Simulation summary

r²SCAN+rVV10 gives the reaction Al-N + CH3OH → Al-OCH3 + H-N of one molecule with one Al-N bond in AlN in non-crystalline form (single typical site: bond length 1.87 Å, Al under attack with 4 N neighbors, departing N with 3 Al neighbors and angles to the bond of 110° and 114°) (remark: this method missed its lab check on reaction energies; a learned potential made the glass; other bonds change too; the search is unsure in glasses with a metal; the molecule splits at another bond first; the attacked bond doesn't fully break) a reaction Gibbs energy at 25 °C and 1 bar partial pressure of each gas of 4.86 eV, a reaction Gibbs energy at 400 °C and 1 bar partial pressure of each gas of 5.67 eV and a reaction Gibbs energy at 900 °C and 1 bar partial pressure of each gas of 6.72 eV.

r²SCAN+rVV10 gives the reaction Ge-S + H2S → Ge-SH + H-S of one molecule with one Ge-S bond in GeS2 in non-crystalline form (for one representative 2.26 Å Ge–S bond, attacked Ge coordinated by 4 S, leaving S by 2 Ge, Ge–S–Ge angle 82°) (remark: this method missed its lab check on reaction energies; a learned potential made the glass) a reaction Gibbs energy at 25 °C and 1 bar partial pressure of each gas of 0.73 eV, a reaction Gibbs energy at 400 °C and 1 bar partial pressure of each gas of 1.34 eV and a reaction Gibbs energy at 900 °C and 1 bar partial pressure of each gas of 2.10 eV.

r²SCAN+rVV10 gives the reaction Si-O + H2 → Si-H + H-O of one molecule with one Si-O bond in amorphous Zn2SiO4 (at one 1.6 Å bond picked for a low transition state, with the attacked Si bonded to 4 O, and the leaving O to 1 Si and 1 Zn at an angle of 109° to the bond) (remark: this method missed its lab check on reaction energies; a learned potential made the glass; other bonds change too; the search is unsure in glasses with a metal; reducing the cations instead may be far more favourable) a reaction Gibbs energy at 25 °C and 1 bar partial pressure of each gas of 1.00 eV, a reaction Gibbs energy at 400 °C and 1 bar partial pressure of each gas of 1.51 eV and a reaction Gibbs energy at 900 °C and 1 bar partial pressure of each gas of 2.19 eV.

r²SCAN+rVV10 predicts that the reaction As-As + HCl → As-Cl + H-As of one molecule with one As-As bond in As2Se3 in non-crystalline form (at one typical 2.5 Å bond, attacked As bonded to 2 Se and 1 As, leaving As bonded to 2 Se and 1 As at 89° and 101° to the bond) (remark: this method missed its lab check on reaction energies; a learned potential made the glass) has a reaction Gibbs energy at 25 °C and 1 bar partial pressure of each gas of 0.82 eV, a reaction Gibbs energy at 400 °C and 1 bar partial pressure of each gas of 1.37 eV and a reaction Gibbs energy at 900 °C and 1 bar partial pressure of each gas of 2.06 eV.

r²SCAN+rVV10 predicts that the reaction Zn-O + NH3 → Zn-NH2 + H-O of one molecule with one Zn-O bond in ZnSnO3 in non-crystalline form (at one 1.96 Å bond picked for a low product, with the attacked Zn bonded to 4 O, and the leaving O to 3 Zn and 1 Sn at angles of 98°, 109° and 148° to the bond) (remark: this method missed its lab check on reaction energies; a learned potential made the glass; other bonds change too; the search is unsure in glasses with a metal; the attacked bond doesn't fully break; includes a lasting rearrangement of the glass) has a reaction Gibbs energy at 25 °C and 1 bar partial pressure of each gas of 0.75 eV, a reaction Gibbs energy at 400 °C and 1 bar partial pressure of each gas of 1.40 eV and a reaction Gibbs energy at 900 °C and 1 bar partial pressure of each gas of 2.22 eV.

r²SCAN+rVV10 gives the reaction Sn-O + CH3OH → Sn-OCH3 + H-O of one molecule with one Sn-O bond in SnO2 in non-crystalline form (for cleavage of one 1.93 Å bond selected for a low transition-state energy, where the attacked Sn has 5 O neighbors and the departing O has 2 Sn neighbors, with an Sn–O–Sn angle of 141°) (remark: this method missed its lab check on reaction energies; a learned potential made the glass; other bonds change too; the search is unsure in glasses with a metal; the attacked bond doesn't fully break) a reaction Gibbs energy at 25 °C and 1 bar partial pressure of each gas of 1.37 eV, a reaction Gibbs energy at 400 °C and 1 bar partial pressure of each gas of 2.19 eV and a reaction Gibbs energy at 900 °C and 1 bar partial pressure of each gas of 3.25 eV.

r²SCAN+rVV10 predicts that the reaction Ga-O + H2 → Ga-H + H-O of one molecule with one Ga-O bond in Ga2O3 in non-crystalline form (single typical site: bond length 1.92 Å, Ga under attack with 5 O neighbors, departing O with 3 Ga neighbors and angles to the bond of 113° and 115°) (remark: this method missed its lab check on reaction energies; a learned potential made the glass; other bonds change too; the search is unsure in glasses with a metal; reducing the cations instead may be far more favourable) has a reaction Gibbs energy at 25 °C and 1 bar partial pressure of each gas of 1.54 eV, a reaction Gibbs energy at 400 °C and 1 bar partial pressure of each gas of 2.02 eV and a reaction Gibbs energy at 900 °C and 1 bar partial pressure of each gas of 2.66 eV.

r²SCAN+rVV10 predicts that the reaction Al-O + NH3 → Al-NH2 + H-O of one molecule with one Al-O bond in amorphous LaAlO3 (at one 1.81 Å bond picked as typical, with the attacked Al bonded to 4 O, and the leaving O to 2 Al and 2 La at angles of 94°, 97° and 158° to the bond) (remark: this method missed its lab check on reaction energies; a learned potential made the glass; other bonds change too; the search is unsure in glasses with a metal; the attacked bond doesn't fully break; the search may have missed a lower form) has a reaction Gibbs energy at 25 °C and 1 bar partial pressure of each gas of 2.58 eV, a reaction Gibbs energy at 400 °C and 1 bar partial pressure of each gas of 3.24 eV and a reaction Gibbs energy at 900 °C and 1 bar partial pressure of each gas of 4.07 eV.

r²SCAN+rVV10 gives the reaction Si-C + H2S → Si-SH + H-C of one molecule with one Si-C bond in hydrogenated amorphous silicon-carbon alloy (a-SiC:H) with 42 at.% H (model composition Si40C44H60) (one site picked for a low TS, d(Si–C) = 1.9 Å, CN(attacked Si) = 4 C, CN(leaving C) = 4 Si, ∠Si–C–Si = 86°, 121°, 122° to the bond) (remark: this method missed its lab check on reaction energies; the glass is a bond-switching model) a reaction Gibbs energy at 25 °C and 1 bar partial pressure of each gas of 1.87 eV, a reaction Gibbs energy at 400 °C and 1 bar partial pressure of each gas of 2.52 eV and a reaction Gibbs energy at 900 °C and 1 bar partial pressure of each gas of 3.33 eV.

r²SCAN+rVV10 predicts that the reaction P-O + H2S → P-SH + H-O of one molecule with one P-O bond in borophosphosilicate glass (Si28B6P4O75, B:P:Si = 3:2:14) (selected P–O bond, r = 1.57 Å, low TS and product energy, P (attacked) bound to 4 O, O (leaving) bound to 1 P and 1 Si at 151° to the bond) (remark: this method missed its lab check on reaction energies; the glass is a bond-switching model) has a reaction Gibbs energy at 25 °C and 1 bar partial pressure of each gas of 0.52 eV, a reaction Gibbs energy at 400 °C and 1 bar partial pressure of each gas of 1.14 eV and a reaction Gibbs energy at 900 °C and 1 bar partial pressure of each gas of 1.92 eV.

r²SCAN+rVV10 gives the reaction Si-C + CH3OH → Si-OCH3 + H-C of one molecule with one Si-C bond in Si28B24N54C8H10 model of amorphous SiBCN with 8 at.% hydrogen (one site picked for a low-lying TS, d(Si–C) = 1.93 Å, attacked Si bound to 3 N + 1 C, leaving C to 2 B + 2 Si, ∠Si–C–X = 95°, 112°, 129°) (remark: this method missed its lab check on reaction energies; the glass is a bond-switching model; other bonds change too; this glass's gap and easiest reactions may be those of defects) a reaction Gibbs energy at 25 °C and 1 bar partial pressure of each gas of 0.26 eV, a reaction Gibbs energy at 400 °C and 1 bar partial pressure of each gas of 1.01 eV and a reaction Gibbs energy at 900 °C and 1 bar partial pressure of each gas of 1.98 eV.

r²SCAN+rVV10 gives the reaction Si-Si + H2S → Si-SH + H-Si of one molecule with one Si-Si bond in silicon (amorphous, hydrogenated, 10 at.% H, cell formula H12Si108) (at one 2.45 Å bond picked for a low product, with the attacked Si bonded to 1 H and 3 Si, and the leaving Si to 4 Si at angles of 109°, 119° and 122° to the bond) (remark: this method missed its lab check on reaction energies; a learned potential made the glass; some cells of the glass have a lower form; includes a settling of the glass itself) a reaction Gibbs energy at 25 °C and 1 bar partial pressure of each gas of -1.43 eV, a reaction Gibbs energy at 400 °C and 1 bar partial pressure of each gas of -0.83 eV and a reaction Gibbs energy at 900 °C and 1 bar partial pressure of each gas of -0.09 eV.

r²SCAN+rVV10 predicts that the reaction Si-O + HBr → Si-Br + H-O of one molecule with one Si-O bond in Hf2Si2O5N2 in non-crystalline form (attack on Si in one SiO4 unit, breaking a representative 1.59 Å bond to the O that bridges 1 Si and 1 Hf at 129°) (remark: this method missed its lab check on reaction energies; a learned potential made the glass; other bonds change too; the search is unsure in glasses with a metal; the molecule splits at another bond first; the attacked bond doesn't fully break) has a reaction Gibbs energy at 25 °C and 1 bar partial pressure of each gas of 1.33 eV, a reaction Gibbs energy at 400 °C and 1 bar partial pressure of each gas of 1.97 eV and a reaction Gibbs energy at 900 °C and 1 bar partial pressure of each gas of 2.79 eV.

r²SCAN+rVV10 predicts that the reaction Si-H + HCl → Si-Cl + H2 of one molecule with one Si-H bond in hydrogenated amorphous silicon carbonitride (SiCN:H) with 21% H (modelled as Si46N32C26H28) (at one 1.49 Å bond picked as typical, with the attacked Si bonded to 1 H, 1 N and 2 C, and the leaving H to 1 Si) (remark: this method missed its lab check on reaction energies; the glass is a bond-switching model; other bonds change too; this glass's gap and easiest reactions may be those of defects) has a Gibbs energy of reaction Δ_rG (25 °C, by-product as a free gas, all partial pressures 1 bar) of -1.00 eV, a Gibbs energy of reaction Δ_rG (400 °C, by-product as a free gas, all partial pressures 1 bar) of -0.91 eV and a Gibbs energy of reaction Δ_rG (900 °C, by-product as a free gas, all partial pressures 1 bar) of -0.82 eV.

r²SCAN+rVV10 predicts that the reaction Si-H + HBr → Si-Br + H2 of one molecule with one Si-H bond in Si-rich hydrogenated amorphous silicon nitride (a-SiN:H, 13 at.% H, Si52N56H16 supercell) (a single 1.49 Å bond taken as typical, Si under attack has 2 Si–H and 2 Si–N bonds, leaving H is bonded to 1 Si) (remark: this method missed its lab check on reaction energies; the glass is a bond-switching model) has a Gibbs energy of reaction Δ_rG (25 °C, by-product as a free gas, all partial pressures 1 bar) of -0.40 eV, a Gibbs energy of reaction Δ_rG (400 °C, by-product as a free gas, all partial pressures 1 bar) of -0.30 eV and a Gibbs energy of reaction Δ_rG (900 °C, by-product as a free gas, all partial pressures 1 bar) of -0.20 eV.

r²SCAN+rVV10 gives the reaction Si-O + H2 → Si-H + H-O of one molecule with one Si-O bond in Al2SiO5 in non-crystalline form (at one 1.57 Å bond of the attacked SiO4 unit, selected for low transition-state energy, the leaving O bridging 1 Si and 1 Al at an angle of 121°) (remark: this method missed its lab check on reaction energies; a learned potential made the glass; the search is unsure in glasses with a metal; the attacked bond doesn't fully break) a reaction Gibbs energy at 25 °C and 1 bar partial pressure of each gas of 1.50 eV, a reaction Gibbs energy at 400 °C and 1 bar partial pressure of each gas of 1.99 eV and a reaction Gibbs energy at 900 °C and 1 bar partial pressure of each gas of 2.65 eV.

r²SCAN+rVV10 gives the reaction Y-O + NH3 → Y-NH2 + H-O of one molecule with one Y-O bond in Y2O3 in non-crystalline form (attack at the Y of one YO6 unit, on a typical 2.16 Å bond whose leaving O is shared by 4 Y at 87°, 100° and 105° to it) (remark: this method missed its lab check on reaction energies; a learned potential made the glass; other bonds change too; the search is unsure in glasses with a metal; the attacked bond doesn't fully break; includes a lasting rearrangement of the glass; includes a settling of the glass itself) a reaction Gibbs energy at 25 °C and 1 bar partial pressure of each gas of 1.19 eV, a reaction Gibbs energy at 400 °C and 1 bar partial pressure of each gas of 1.83 eV and a reaction Gibbs energy at 900 °C and 1 bar partial pressure of each gas of 2.63 eV.

r²SCAN+rVV10 gives the reaction W-O + HCl → W-Cl + H-O of one molecule with one W-O bond in WO3 in non-crystalline form (for one representative 1.93 Å W–O bond, attacked W coordinated by 6 O, leaving O by 2 W, W–O–W angle 109°) (remark: this method missed its lab check on reaction energies; a learned potential made the glass; its cells are open ones, with large voids; the search is unsure in glasses with a metal; the attacked bond doesn't fully break) a reaction Gibbs energy at 25 °C and 1 bar partial pressure of each gas of 0.58 eV, a reaction Gibbs energy at 400 °C and 1 bar partial pressure of each gas of 1.15 eV and a reaction Gibbs energy at 900 °C and 1 bar partial pressure of each gas of 1.89 eV.

r²SCAN+rVV10 gives the reaction Ge-Ge + H2S → Ge-SH + H-Ge of one molecule with one Ge-Ge bond in GeSe in non-crystalline form (at one representative 2.72 Å bond, attacked Ge coordinated to 2 Se and 1 Ge, leaving Ge coordinated to 2 Se and 2 Ge at 114°, 115° and 127° to that bond) (remark: this method missed its lab check on reaction energies; a learned potential made the glass; other bonds change too; includes a lasting rearrangement of the glass) a reaction Gibbs energy at 25 °C and 1 bar partial pressure of each gas of 1.10 eV, a reaction Gibbs energy at 400 °C and 1 bar partial pressure of each gas of 1.74 eV and a reaction Gibbs energy at 900 °C and 1 bar partial pressure of each gas of 2.55 eV.